Computed values

We ran GGA-PBEsol on V2RhPd2 (I4/mmm) and found that its formation energy is -0.33 eV per atom.

When the (110) surface of NbMnIrAl (F-43m) (6.4 Å film) is calculated with r²SCAN (remark: doubtful), the specific surface energy is 1.89 J/m^2.

When Pb substituting for Y in delafossite YCuO2 (R-3m) (1 in 7) is calculated with r²SCAN, the unit-cell parameter a is 3.554 angstrom, the length of lattice vector c is 17.16 angstrom, the average bond length at the dopant site (6 nearest neighbors) is 2.449 angstrom and the lattice volume change on a per-atom basis is 1.975 %.

When Ag on the Hg site in monoclinic ordered Mg0.5Hg0.5Se (P2_1/m) (1 in every 8 substituted) is calculated with HSE06, the calculated largest energy gap near the Fermi level is 0.799 eV and the calculated ε(lowest unoccupied) − ε(highest occupied) is 0.000 eV.

We ran HSE06+D3 on a freestanding sheet of monoclinic CdClI (P2_1/m) (1-layer slab) and found that its ionization potential (IP) is 7.12 eV.

When P substituting for Te in Y2Se2Te (Immm) (1 in 7) is calculated with r²SCAN, the unit-cell parameter a is 4.225 angstrom, the b-axis length is 5.648 angstrom, the length of lattice vector c is 13.30 angstrom, the average bond length at the dopant site (4 nearest neighbors) is 2.932 angstrom and the lattice volume change on a per-atom basis is -1.552 %.

When a neutral Al-on-In antisite (site 3 of 5) in rhombohedral ordered In0.625Al0.375As0.5Sb0.5 (R3m) (supercell size: 64 atoms) is calculated with TPSSh, the calculated ε(lowest unoccupied) − ε(highest occupied) is 0.117 eV.

When tetragonal ordered Pd2PtAl0.5In0.5 (I4/mmm) is calculated with SevenNet-0 (machine-learned potential), the polycrystalline transverse sound velocity is 1.919 km s⁻¹ and the Debye temperature from elastic constants is 256.9 K.

We ran mBEEF on a freestanding sheet of rhombohedral Ge2O3 (R-3) (number of layers: 2) and found that its mh* (harmonic average over directions) is 1.612 mₑ.

We ran LDA on rhombohedral MgIn2VO6 (R3) and found that its density of states within about 0.4 eV of the Fermi energy is 0.354 states/eV per atom, its spin polarization ratio near the Fermi energy is 95.50 % and its largest on-site spin moment is 0.914 μ_B.

When Ta2MoWS3Se5 (Cm) is calculated with vdW-DF-C09 (remark: doubtful: it includes the strain energy of another functional's geometry), the formation energy is -0.89 eV per atom.

We ran mBEEF on Fe on the Ta site (site 3 of 3) in tetragonal pentatantalum trisilicide (doped with 10% iron) and found that its density of states within about 0.4 eV of the Fermi energy is 0.387 states/eV per atom, its spin polarization ratio near the Fermi energy is -0.47 %, its total magnetization of the cell is 3.183 μ_B and its largest on-site spin moment is 2.860 μ_B.